Computed values

DFT-PBEsol predicts that the (110) tetragonal InScN2 surface [P4/mmm] (4.6 Å film) has an electron affinity of 3.8 eV.